DFT results

Calculations on Ga-O bond cleavage by HCl in aqueous solution in Ga(OH)₂(H₂O)-OIn(OH)₂(H₂O) (a cluster model for In, Ga, Zn or Sn oxides such as IGZO or ITO) (pathway with the new ligand coordinating to the metal first, 3 additional explicit waters, preformed etchant complex at 1 mol/L) with ωB97M-V/SMD//B3LYP-D4 (remark: this method missed its lab check; the change with temperature is unreliable; the metal has fewer neighbors than in many solids, so may react far more easily than its film; the metal may hold too few waters; ωB97M-V's barriers on metals are below measured ones; forms with a further bridge, which can be much lower, were left out) yield a Gibbs free energy barrier at 80 °C (largest rise from the reactants or any preceding minimum) of 29.7 kJ/mol and a base-10 logarithm of the per-bond Eyring rate in s⁻¹ at 80 °C and a pre-associated etchant concentration of 1 mol L⁻¹ of 8.5. With ωB97M-V/SMD//B3LYP-D4, we obtain for the oxidation of the germanium model compound Ge(GeH₃)(OH)F–GeH₃ at its Ge–Ge bond by the HO₂⁻ anion in water (explicit solvation by 3 extra waters, 1 molar etchant, oxidation in more than one elementary step) (remark: this method missed its lab check; the change with temperature is unreliable; probably too high, as this functional overestimates saddles with a long O-O bond; ωB97M-V's barriers for Ge and SiGe are far above those from measured etch rates) a Gibbs free energy barrier at 80 °C (largest rise from the reactants or any preceding minimum) of 74.9 kJ/mol and a log10 of the per-bond transition state theory rate in s⁻¹ at 80 °C in 1 M etchant of 1.8. With ωB97M-V/SMD//B3LYP-D4, we obtain for the aqueous oxidation of the Si-P bond of SiH2(OH)-PH2 (a cluster model of phosphorus-doped silicon) by peracetic acid with HF (stepwise oxidation by 1 molar preassociated etchant with 3 added explicit waters) (remark: this method missed its lab check; the change with temperature is unreliable; a lower path may exist) a Gibbs free energy barrier at 80 °C (largest rise from the reactants or any preceding minimum) of 99.6 kJ/mol and a base-10 logarithm of the per-bond Eyring rate in s⁻¹ at 80 °C and a pre-associated etchant concentration of 1 mol L⁻¹ of -1.9. Calculations on the aqueous cleavage of the Si-O bond of Si(OH)2-O in the ring Si(OH)2O(SiH2O) (a cluster model of strained SiO2) by water (helped by NH3) (3 further explicit waters, etchant at 1 mol/L, associative path) with ωB97M-V/SMD//B3LYP-D4 (remark: this method missed its lab check; the change with temperature is unreliable) yield a Gibbs free energy barrier at 80 °C (largest rise from the reactants or any preceding minimum) of 33.1 kJ/mol and a log10 of the per-bond transition state theory rate in s⁻¹ at 80 °C in 1 M etchant of 8.0. With ωB97M-V/SMD//B3LYP-D4, we obtain for neutral hydrolysis of the Si–O bond in the Al silicate model cluster Si(OH)₃-OAl(OH)₂(H₂O) in water (associative mechanism, in pure water, 3 extra water molecules treated explicitly) (remark: this method missed its lab check; the change with temperature is unreliable; the metal has fewer neighbors than in many solids, so may react far more easily than its film; the metal may hold too few waters; forms with a further bridge, which can be much lower, were left out) a Gibbs free energy barrier at 80 °C (largest rise from the reactants or any preceding minimum) of 71.9 kJ/mol, a log10 of the Eyring rate constant per bond (s⁻¹) in pure water at 80 °C of 2.2, a Gibbs free energy barrier at 160 °C (largest rise from the reactants or any preceding minimum) of 81.2 kJ/mol and a log10 of the Eyring rate constant per bond (s⁻¹) in pure water at 160 °C of 3.2. With ωB97M-V/SMD//B3LYP-D4, we obtain for the combined attack of HF and H₃O⁺ on a SiH₂(GeH₃)-OH cluster representing SiGe with Si–O bond rupture in aqueous medium (3 additional explicit water molecules, 1 M preassociated etchant, associative pathway) (remark: this method missed its lab check; the change with temperature is unreliable) a Gibbs free energy barrier at 80 °C (largest rise from the reactants or any preceding minimum) of 55.8 kJ/mol and a base-10 logarithm of the per-bond Eyring rate in s⁻¹ at 80 °C and a pre-associated etchant concentration of 1 mol L⁻¹ of 4.6. With ωB97M-V/SMD//B3LYP-D4, we obtain for water-induced Sn–O bond scission in aqueous Sn(OH)₃-OSn(OH)₃ (a molecular model of SnO₂) (+3 explicit H2O, pure H2O, hydrolysis) (remark: this method missed its lab check; the change with temperature is unreliable; the metal has fewer neighbors than in many solids, so may react far more easily than its film; the metal may hold too few waters; ωB97M-V's barriers on metals are below measured ones; forms with a further bridge, which can be much lower, were left out) a Gibbs free energy barrier at 80 °C (largest rise from the reactants or any preceding minimum) of 48.3 kJ/mol, a log10 of the Eyring rate constant per bond (s⁻¹) in pure water at 80 °C of 5.7, a Gibbs free energy barrier at 160 °C (largest rise from the reactants or any preceding minimum) of 50.0 kJ/mol and a log10 of the Eyring rate constant per bond (s⁻¹) in pure water at 160 °C of 6.9. Calculations on hydrated HF₂⁻ cleaving the Ge-Ge bond of Ge(OGeH₃)₃-GeH₃, a cluster model of Ge under its native oxide (associative attack at 1 molar etchant, with 3 more water molecules included explicitly) with ωB97M-V/SMD//B3LYP-D4 (remark: this method missed its lab check; the change with temperature is unreliable; rough, as its top isn't a saddle; ωB97M-V's barriers for Ge and SiGe are far above those from measured etch rates) yield a Gibbs free energy barrier at 80 °C (largest rise from the reactants or any preceding minimum) of 149.9 kJ/mol and a log10 of the per-bond transition state theory rate in s⁻¹ at 80 °C in 1 M etchant of -9.3. Calculations on hydrolysis of SiH₂(GeH₃)–OH (a cluster mimicking SiGe) at the Si–O bond promoted by H₃PO₄(aq) (associative attack at 1 molar etchant, with 3 more water molecules included explicitly) with ωB97M-V/SMD//B3LYP-D4 (remark: this method missed its lab check; the change with temperature is unreliable) yield a Gibbs free energy barrier at 80 °C (largest rise from the reactants or any preceding minimum) of 69.1 kJ/mol, a log10 of the per-bond transition state theory rate in s⁻¹ at 80 °C in 1 M etchant of 2.6, a Gibbs free energy barrier at 160 °C (largest rise from the reactants or any preceding minimum) of 83.6 kJ/mol and a log10 of the per-bond transition state theory rate in s⁻¹ at 160 °C in 1 M etchant of 2.9. Calculations on the aqueous cleavage of the Si-O bond of Si(OH)2-O in the ring Si(OH)2O(SiH2O)4 (a cluster model of SiO2) by HO2⁻ (keeping its O-O bond) (associative attack at 1 molar etchant, with 3 more water molecules included explicitly) with ωB97M-V/SMD//B3LYP-D4 (remark: this method missed its lab check; the change with temperature is unreliable) yield a Gibbs free energy barrier at 80 °C (largest rise from the reactants or any preceding minimum) of 55.9 kJ/mol and a log10 of the per-bond transition state theory rate in s⁻¹ at 80 °C in 1 M etchant of 4.6. Calculations on the Ge–Ge bond-breaking reaction between water and GeH(OH)₂-GeH₃ (a cluster representing germanium) under aqueous conditions with NH₃ as the assisting species (associative attack at 1 molar etchant, with 3 more water molecules included explicitly) with ωB97M-V/SMD//B3LYP-D4 (remark: this method missed its lab check; the change with temperature is unreliable; ωB97M-V's barriers for Ge and SiGe are far above those from measured etch rates) yield a Gibbs free energy barrier at 80 °C (largest rise from the reactants or any preceding minimum) of 118.7 kJ/mol and a log10 of the per-bond transition state theory rate in s⁻¹ at 80 °C in 1 M etchant of -4.7. With ωB97M-V/SMD//B3LYP-D4, we obtain for the reaction of HCl with Ga(OH)F(H₂O)–NHGa(OH)₂(H₂O) (model compound for GaN) that cleaves the Ga–N linkage in aqueous solution (pathway with the new ligand coordinating to the metal first, 3 additional explicit waters, preformed etchant complex at 1 mol/L) (remark: this method missed its lab check; the change with temperature is unreliable; the metal has fewer neighbors than in many solids, so may react far more easily than its film; the metal may hold too few waters; ωB97M-V's barriers on metals are below measured ones; forms with a further bridge, which can be much lower, were left out) a Gibbs free energy barrier at 80 °C (largest rise from the reactants or any preceding minimum) of 55.3 kJ/mol and a base-10 logarithm of the per-bond Eyring rate in s⁻¹ at 80 °C and a pre-associated etchant concentration of 1 mol L⁻¹ of 4.7.